Calculated properties

Crystal  Space group  Case  Functional  Workfunction [eV]
TmIr  Pm-3m  (211) surface  DFT (r2SCAN)  3.37
orthorhombic NbPtSi  Pnma, #62  (0 0 1)-oriented surface  DFT (r2SCAN)  4.51